Computed values

Q: What does r²SCAN+rVV10 give for the etch step (*O)SiF3 + Cl(g) → *O• + SiClF3(g) (Cl• breaking the last Si-O back bond, from the Si side; once the site has reacted with 2 HF) on amorphous SiO2 with 4.1×10¹⁴ F atoms/cm² (bonded neighbors of one Si in the initial state: F (1.56 Å), F (1.57 Å), F (1.57 Å), O (1.60 Å), lateral cell area 1.45 nm²) (remark: one patch of a glass that a learned potential made; one site of one small amorphous model; the surface is metastable, as it has a lower form)?
A: The Si-Cl distance at the transition state (a bond that the reaction forms) is 2.06 Å, the Si-O distance at the transition state (a bond that the reaction breaks) is 2.07 Å and the lower bound on the transition state's imaginary frequency is 163 cm-1.